Calculated properties

We ran r2SCAN+rVV10 on a shorted capacitor of tetragonal (P4mm) PbTiO3 (001) between Ag(001) electrodes (16 cation planes thick, ending in TiO2 below and PbO above, fcc Ag strained to fit the film, abrupt single-domain model, polarized toward the top interface) (remark: not checked against measurements; the electrode is strained by up to 5.0%) and found that its out-of-plane strain at the film centre with respect to bulk constrained to the same in-plane lattice is -1.8 %.

We ran r2SCAN+rVV10 on a shorted capacitor with a tetragonal PbTiO₃ (001) ferroelectric layer (P4mm) on SrRuO₃(001) with SrO termination and under Au(001) (17 cation planes thick, ending in TiO2, cubic perovskite SrRuO3 and fcc Au strained to fit the film, abrupt single-domain model, polarized away from the top interface) (remark: not checked against measurements; the top electrode is strained by up to 5.7%) and found that its out-of-plane strain at the film centre with respect to bulk constrained to the same in-plane lattice is -3.1 %.

When a shorted capacitor of tetragonal (P4mm) PbTiO3 (001) between Al(001) electrodes (16 cation planes thick, ending in TiO2 below and PbO above, fcc Al strained to fit the film, abrupt single-domain model, polarized toward the top interface) is calculated with r2SCAN+rVV10 (remark: not checked against measurements), the out-of-plane strain at the film centre with respect to bulk constrained to the same in-plane lattice is 1.1 % and the bulk value of the average out-of-plane cation–anion polar shift is 0.41 angstrom.

We ran r2SCAN+rVV10 on a shorted FeCAP made of (001)-oriented Pca21 ZrO₂ and (111)-oriented, titanium-terminated TiN electrodes (8 cation planes thick, rock-salt TiN strained to fit the film, abrupt single-domain model, polarization counted from cubic fluorite, with 1 O removed for each outermost cation at its top interface, polarized toward the top interface) (remark: not checked against measurements; the film became distorted at an interface) and found that its out-of-plane strain at the film centre with respect to bulk constrained to the same in-plane lattice is 0.2 % and its bulk value of the average out-of-plane cation–anion polar shift is 0.29 angstrom.